Simulation summary

Calculations on SnSi7 in P-43m with PBE yield a V/N of 22.1 Å³ per atom.
With r2SCAN, we obtain for Ag2BrCl in P-4m2, No. 115 a V/N of 28.6 Å³ per atom.
With PBEsol, we obtain for NbTaAsP in Imm2, No. 44 a V/N of 16.3 Å³ per atom.
With PBE, we obtain for Mg8As4Br3Cl in R-3m, No. 166 a V/N of 23.0 Å³ per atom.
Calculations on Co2PdPtSi3Ge in Pm, No. 6 with MACE-MPA-0 (machine-learned potential) yield a V/N of 13.7 Å³ per atom.
With PBE, we obtain for Al2Ga4P3As3 in Cm, No. 8 a V/N of 22.2 Å³ per atom.
With PBEsol, we obtain for HgCd2SeTe2 in P3m1, No. 156 a V/N of 32.4 Å³ per atom.
Calculations on ZrTiSi2 in Pmc21 with PBE yield a V/N of 16.4 Å³ per atom.